Calculated properties

* MgCd3S4 (P-43m), at 300 K: r²SCAN+rVV10 phonon frequency below which 50% of the heat is carried for a grain size of 100 nm 45 cm^-1, phonon frequency below which 90% of the heat is carried for a grain size of 100 nm 85 cm^-1
* CaNiRuO6 (C2), 600 K: r²SCAN+U phonon frequency below which 50% of the heat is carried for a grain size of 100 nm 78 cm^-1, phonon frequency below which 90% of the heat is carried for a grain size of 100 nm 196 cm^-1
* RhAs2 (P21/c), 600 K: r²SCAN phonon frequency below which 50% of the heat is carried for a grain size of 100 nm 103 cm^-1, phonon frequency below which 90% of the heat is carried for a grain size of 100 nm 188 cm^-1
* rhodochrosite (MnCO3), 600 K: r²SCAN+U phonon frequency below which 50% of the heat is carried for a grain size of 100 nm 103 cm^-1, phonon frequency below which 90% of the heat is carried for a grain size of 100 nm 237 cm^-1